Sr₇GeN₆(112) surface (space group Pbcn, No. 60), 2 Sr (out of Sr₃N) termination above SrN (out of Sr₃N) and Sr, from the bulk band edges | DFT (r2SCAN) | electron affinity χ: 0.50 eV
cadmium zinc telluride (Cd₃ZnTe₄) (space group I4̄2m, No. 121), (102) surface, Te termination above Cd₃ZnTe₂, from the bulk band edges | r2SCAN+rVV10 | electron affinity χ: 4.19 eV
barium yttrium copper sulfide (Ba₂YCu₅S₆) (space group C2/m, No. 12), (100) surface, Ba termination above S, from the bulk band edges | DFT (r2SCAN) | electron affinity χ: 1.38 eV
SrMgB₂O₅(001) surface (space group P2₁/c, No. 14), O termination above Sr, from the bulk band edges | DFT (r2SCAN) | electron affinity χ: 0.66 eV
gadolinium molybdenum oxide (Gd₆MoO₁₂) (space group R3̄, No. 148), (112̄0) surface, Gd termination above O, from the bulk band edges | DFT (r2SCAN) | electron affinity χ: 1.55 eV
niobium vanadium oxide (NbVO₄) (space group I4₁md, No. 109), (110) surface, 2 O termination above NbV, from the bulk band edges | r2SCAN+U | electron affinity χ: 5.20 eV
double perovskite Sr₂YOsO₆(101̄) surface, O termination above O and O, from the bulk band edges | hybrid DFT (HSE06) | electron affinity χ: 3.14 eV
copper nickel manganese oxide (Cu₂NiMn₃O₈) (space group R3̄m, No. 166), (011̄2) surface, a half layer of Cu termination above Mn₂O₄, from the bulk band edges | hybrid DFT (HSE06) | electron affinity χ: 4.68 eV
C₁₀H₁₂Br₁₀S₈(010) surface (space group P1̄, No. 2), 2 H termination above S, from the bulk band edges | hybrid DFT (HSE06) | electron affinity χ: 4.04 eV
MnTiSb₂O₈(100) surface (space group Cmmm, No. 65), 2 O termination above MnTiSb₂O₄, from the bulk band edges | hybrid DFT (HSE06) | electron affinity χ: 5.29 eV
CsPb(CO3)F (space group P-6m2), (10-11) surface, ending in F over Pb, from the bulk band edges | hybrid DFT (HSE06) | electron affinity χ: 2.25 eV
MgSe₂O₅(010) surface (space group Pbcn, No. 60), 2 O termination above 2 Se and MgO₃, from the bulk band edges | hybrid DFT (HSE06) | electron affinity χ: 2.69 eV
BiZn2VO6 (space group P-1), (100) surface, ending in O over O and O, from the bulk band edges | DFT (r2SCAN) | electron affinity χ: 3.55 eV
La2Si2O7 (space group C2/m), (31-1) surface, ending in Si over LaO, from the bulk band edges | DFT (r2SCAN) | electron affinity χ: 0.88 eV
CaH₂P₂O₇(112) surface (space group C2/c, No. 15), H termination above O, O, O and H, from the bulk band edges | hybrid DFT (HSE06) | electron affinity χ: 1.27 eV
silver magnesium aluminum sulfide (AgMg₂AlS₄) (space group I4̄2m, No. 121), (110) surface, AgAlS₂ termination above S, from the bulk band edges | hybrid DFT (HSE06) | electron affinity χ: 3.41 eV
BaAg₂SnTeSe₃(011̄) surface (space group P1, No. 1), a half layer of Ba termination above Se, from the bulk band edges | r2SCAN+rVV10 | electron affinity χ: 2.85 eV
Zn4P6N12Te (space group I-43m), (100) surface, ending in half a plane of P over 2 Zn, from the bulk band edges | DFT (r2SCAN) | electron affinity χ: 1.53 eV
barium lanthanum iron oxide (Ba₂LaFe₃O₉) (space group P3̄m1, No. 164), (101̄1) surface, Ba termination above O, from the bulk band edges | hybrid DFT (HSE06) | electron affinity χ: 4.59 eV
magnesium zinc selenide (MgZnSe₂) (space group P3m1, No. 156), (101̄0) surface, ZnSe termination above MgSe, from the bulk band edges | r2SCAN+rVV10 | electron affinity χ: 4.31 eV
calcium copper iridium oxide (Ca₃CuIrO₆) (space group C2/c, No. 15), (110) surface, CaO termination above O, from the bulk band edges | DFT (r2SCAN) | electron affinity χ: 3.49 eV
Mn(PO₄)F(011̄) surface (space group P1̄, No. 2), a half layer of O termination above P, a half layer of O and 2 O, from the bulk band edges | hybrid DFT (HSE06) | electron affinity χ: 7.08 eV
calcium copper fluoride (Ca₂CuF₈) (space group C2/m, No. 12), (010) surface, 2 F termination above Ca₂CuF₄, from the bulk band edges | hybrid DFT (HSE06) | electron affinity χ: 8.43 eV
Bi₂SeS₂(0001) surface (space group R3̄m, No. 166), S termination above Bi, from the bulk band edges | r2SCAN+rVV10 | electron affinity χ: 5.27 eV
La(SO₄)Cl(010) surface (space group P2₁/c, No. 14), La termination above O, from the bulk band edges | DFT (r2SCAN) | electron affinity χ: 1.78 eV
rubidium neodymium tungsten oxide (RbNdW₂O₈) (space group C2/c, No. 15), (110) surface, O termination above 2 O, from the bulk band edges | hybrid DFT (HSE06) (remark: 4f levels left out) | electron affinity χ: 2.97 eV
baddeleyite-type TiO2 (space group P21/c), (010) surface, ending in half a plane of O over O, from the bulk band edges | DFT (r2SCAN) | electron affinity χ: 5.36 eV; vs measured: TiO2 (phase not stated): electron affinity 4.1 eV
PbSnTe2 (space group P4/mmm), (100) surface, ending in half a plane of PbTe over SnTe, from the bulk band edges | r2SCAN+rVV10 | electron affinity χ: 3.71 eV
Ni2GeO4 (space group Fd-3m), (111) surface, ending in half a plane of Ni over 4 O, from the bulk band edges | hybrid DFT (HSE06) | electron affinity χ: 1.54 eV
BiSeBr(100) surface (space group Pnma, No. 62), Se termination above Bi, from the bulk band edges | r2SCAN+rVV10 | electron affinity χ: 3.98 eV
Ba₂Zn₃As₂O₂(101) surface (space group I4/mmm, No. 139), a half layer of ZnO termination above As, from the bulk band edges | hybrid DFT (HSE06) | electron affinity χ: 3.21 eV
Rb₂GeB₄O₉(100) surface (space group P2₁, No. 4), O termination above O, from the bulk band edges | DFT (r2SCAN) | electron affinity χ: 1.04 eV